Calculated properties

DFT (r2SCAN) run on InGaZnO4 (amorphous), Ga atom (bonded to 4 O; 2.60 Å from the defect) at interstitial H (charge +1; as a hydroxyl; nearest metals Ga at 2.4 Å, Ga at 2.6 Å, In at 2.7 Å, In at 2.8 Å and In at 2.8 Å) (remark: not checked against measurements; a learned potential made the glass; without the cell's charged background, about 0.2 eV higher per unit of positive charge; with the core hole its sign may differ) finished: initial-state Ga 1s core-level binding energy shift relative to the Ga average in the defect-free film = 0.20 eV, defect-induced initial-state shift in the Ga 1s binding energy of the same atom = 0.18 eV